Computed values

MgWO4 (space group I41/amd) by LDA → hole eff. mass (directional harmonic avg.) 3.140 m_e
Tl2Y2S3O (space group No. 6), keeping the K2Y2S3O lattice by MS2 → hole eff. mass (directional harmonic avg.) 0.467 m_e
SnSi2O6 (space group No. 5), keeping the GeSi2O6 lattice by PBEsol → hole eff. mass (directional harmonic avg.) 2.634 m_e
SrCaTi2O6 (space group P4/mmm) by PBE (remark: doubtful) → hole eff. mass (directional harmonic avg.) 1.179 m_e